First-principles data

Al₃In₅P₈ (C2/m) | optB88-vdW (remark: doubtful: it includes the strain energy of another functional's geometry) | energy of mixing from AlP and InP in the P63/mmc structure: 51.97 meV/atom